Computed values

Crystal  System  Functional  Remark  C_Q (e²qQ/h) of ¹¹⁵In [MHz]  Quadrupole asymmetry parameter η
a-InGaZnO4 cooled at a rate of 270 × 10¹² K/s  In atom (bonded to 5 O; 4.00 Å from the defect) at interstitial H (charge -1; as H on metal; nearest metals In at 1.8 Å, Zn at 2.0 Å, Zn at 2.5 Å, Ga at 3.2 Å and Zn at 3.2 Å)  r²SCAN  such values missed their lab check, which had only other elements; a learned potential made the glass; usually not the lowest form at this charge; includes a lasting rearrangement of the glass  353  0.17